Formula; Symmetry; Method; Remark; ΔHf [eV/atom]
Fe3Ir4Si; No. 139; PET-OMat-S (machine-learned potential); not the ground state; -0.2
TaMo3S7Se; No. 156; HSE06+D3(BJ); -; -1.1
In2Al3As3Sb2; Imm2; MS0; doubtful: it includes the strain energy of another functional's geometry; -0.3
Y4H11F; No. 8; AM05; doubtful: it includes the strain energy of another functional's geometry; -0.9
TiMo7; P4/mmm; MACE-MPA-0 (machine-learned potential); -; -0.1
Ga2SiO; No. 122; RPA@r²SCAN; -; -0.6
MgIr2O6; No. 113; LAK; doubtful: it includes the strain energy of another functional's geometry; -1.4
AgCu2PbSe4; No. 121; DFT-r2SCAN; -; -0.2
Ca5Al4Sn; P4/mmm; DFT-HSE06; -; -0.3
ordered GeS0.8Se1.2; No. 156; rev-vdW-DF2; -; -0.2
Sn2Cd3Se2Te3; No. 166; PET-OMat-S (machine-learned potential); -; -0.4
Fe2Pd3Ni3; No. 47; DFT-HSE06; doubtful: it includes the strain energy of another functional's geometry; -0.3
MgCrRh2; No. 123; r²SCAN-L; -; -0.3
In3B2AsSb4; No. 44; DFT-r2SCAN; -; 0.2
PbCa3S4; No. 65; DFT-HSE06; -; -1.8
Ba2SnTiO6; Fm-3m; MACE-MPA-0 (machine-learned potential); -; -2.8